DFT results

Formula; Space group; Case; Theory; Remark; Result
potassium tetrafluoroiodate(III); #69; sulfur substituting for iodine (S_I), 1/4 substitution; r2SCAN; -; "total spin magnetic moment of the cell 1 μ_B; maximum local spin moment 0.428 μ_B"
Cs4NCl; #215; carbon substituting for nitrogen (C_N), 1/4 substitution; PBEsol; doubtful: the moment doesn't fit the electron count, so bands are partly filled on this k-mesh; "total spin magnetic moment of the cell 2.621 μ_B; maximum local spin moment 1.039 μ_B"
GeSi2N4; #6; neutral missing germanium atom (v_Ge) (site 2 of 2), cell size N_atoms = 28; MS2; -; "total spin magnetic moment of the cell 4 μ_B; maximum local spin moment 0.712 μ_B"
Na3PaF8; I4/mmm; neutral Pa interstitial, 24-atom cell; PBEsol; -; total spin magnetic moment of the cell 3 μ_B